DFT results

At the DFT-HSE06 level, Ti2PdCu2Zn2(10-11) surface (R-3m) (10.8-Å-thick slab) shows a net moment of 0.36 μB per atom. At the DFT-r2SCAN level, Ru2CoNi3(11-20) surface (P3m1) (7.8-Å-thick slab) shows a net moment of 0.78 μB per atom. According to DFT-PBEsol, Sc4CoCu3(110) surface (P4/mmm) (11.2-Å-thick slab) has a net moment of 0.00 μB per atom. At the TASK level, the (110) surface of MgMnRhPt (F-43m) (8.6 Å film) shows a net moment of 1.21 μB per atom. According to BEEF-vdW, Co2Pt2Rh3 (Cm) has a net moment of 0.65 μB per atom. At the DFT-r2SCAN level, MnNi4Ge (C2/m) shows a net moment of 0.78 μB per atom. According to optB88-vdW, Cs4IrRhBr10 (I4/mmm) has a net moment of 0.06 μB per atom. According to HSE06+D3(BJ), an isolated sheet of HfTiV2Se8 (C2/m) (thickness of 2 layers) has a net moment of 0.22 μB per atom. According to DFT-PBEsol, the (001) surface of Rb2CrCl4 (I4/mmm) (7.9 Å film) has a net moment of 0.57 μB per atom. At the DFT-PBEsol level, the (010) surface of Ba2RuO2Se2 (C2/m) (4.0 Å film) shows a net moment of 0.29 μB per atom. At the vdW-DF level, Sc3MnCu2Pb3 (Amm2) shows a net moment of 0.43 μB per atom. At the DFT-r2SCAN level, Nb4Mn5Al (P4/mmm) shows a net moment of 0.18 μB per atom.